Compound, Space group, System, Method, Remark, Result
GdRuO4, C2/c, -, hybrid DFT (HSE06), -, ε_inf 5.87; index of refraction 2.42; linear birefringence 0.419; electronic zero-frequency reflectivity R(0) 0.173; optical polarizability 10.9 Å³ per formula unit
AgAlTeSe, Cc, -, r²SCAN + SOC, -, Seebeck coefficient along the maximum-conductivity direction at zero doping and T = 900 K -683 uV/K; undoped Seebeck coefficient along the second-best conducting direction at 900 K -722 uV/K; zero-doping Seebeck coefficient at 900 K in the third most conductive principal direction -748 uV/K
Hg5SeS4, P3m1, electrons, r²SCAN + SOC, "The undoped crystal's own electrons and holes change the coefficient by 10 μV/K or more up to 10¹⁹ per cm³ at 300 K, up to 10¹⁹ at 600 K and up to 10¹⁹ at 900 K, and the second set's often at heavier doping and lower temperature too. Those values hang on the overlap, and on giving electrons and holes the same relaxation time. r2SCAN can close a real gap. HSE06 gives these bands a gap of 0.06 eV", thermopower at room temperature for a doping level of 1e+18 cm⁻³ -107 uV/K; thermopower at room temperature for a doping level of 1e+19 cm⁻³ -91 uV/K; thermopower at room temperature for a doping level of 1e+20 cm⁻³ -21 uV/K
rock-salt CsBr, Fm-3m, holes, r²SCAN + SOC, -, thermopower at 900 K for a doping level of 1e+18 cm⁻³ 867 uV/K; thermopower at 900 K for a doping level of 1e+19 cm⁻³ 668 uV/K; thermopower at 900 K for a doping level of 1e+20 cm⁻³ 470 uV/K; thermopower at 900 K for a doping level of 1e+21 cm⁻³ 273 uV/K
AuPO4 (gold(III) phosphate), C2/c, at T = 600 K, DFT (r2SCAN), -, v_median of heat carriers along the axis of smallest κ 1.5 km/s; median τ of heat-carrying phonons along the direction of lowest κ 11 ps
RbCr(SO4)2, P-3, -, r²SCAN+U, -, S–O nearest-neighbor distance 1.45 Å; Cr–O nearest-neighbor distance 1.98 Å; Rb–O nearest-neighbor distance 2.97 Å
K2ZnBr4 (dipotassium tetrabromozincate), P21, -, r²SCAN+rVV10 and r²SCAN, signs depend on the cell's orientation, e34 component of the piezoelectric stress tensor 0.02 C m⁻²; e36 component of the piezoelectric stress tensor 0.00 C m⁻²
YCu4Al8, I4/mmm, -, DFT (r2SCAN), -, electron-phonon interaction constant λel-ph 0.25; partial λ of the lowest three phonon branches relative to λ_tot 14 %; Tc 0.00 K; anisotropic Tc 0.00 K; electronic heat capacity coefficient renormalised by electron-phonon coupling 9.4 mJ/(K² mol of formula units); D(EF) including both spins 0.25 per eV per atom
KLaSiS4, P21, -, DFT (r2SCAN), -, Kurtz–Perry effective second-harmonic generation coefficient dKP 1.14 pm/V; max. d_SHG (all polarizations parallel) 1.54 pm/V; Miller's delta 0.029 pm/V
Li2RhIn, F-43m, -, DFT (r2SCAN), -, "single-axis rms displacement u_rms (Li, 0 K) 0.090 Å; single-axis rms displacement u_rms (Rh, 0 K) 0.041 Å; single-axis rms displacement u_rms (In, 0 K) 0.040 Å"
Er3Ni6Al2, Im-3m, -, DFT (r2SCAN), -, free-carrier plasma frequency 2.3 eV; Fermi velocity vF (rms) 0.25 ×10⁶ m/s; ħω_ln 18 meV; Allen–Dynes root-mean-square phonon frequency ω2 21 meV; λ⟨ω²⟩ 140 meV²; median phonon energy weighted by α²F(ω)/ω 18 meV
CdBeO2, I-42d, -, DFT (r2SCAN), -, electron Fröhlich coupling constant 1.28; binding energy of the electron polaron 85 meV; polaronic electron mass 0.43 m₀; average ħω_LO 66 meV